| formula | space group | functional | result | expt. |
|---|---|---|---|---|
| germanium(II) sulfide | Ama2 | r2SCAN+rVV10 | crystal density 4.02 g cm⁻³; E$_{hull}$ (compound itself excluded from the hull) 43 meV per atom; atomisation energy per atom 3.83 eV atom⁻¹ | GeS (Pnma): cohesive energy 715 kJ/mol (heats of formation); GeS (amorphous): density 3.31 g/cm³ (freshly precipitated powder) |
| C15 ThIr$_2$ | - | r2SCAN | √⟨v_F²⟩ 3.43 10⁵ m/s; plasma frequency ω$_p$ along a 4.17 eV; plasma frequency along the b axis 4.17 eV; c-axis plasma energy ħω_p 4.17 eV | - |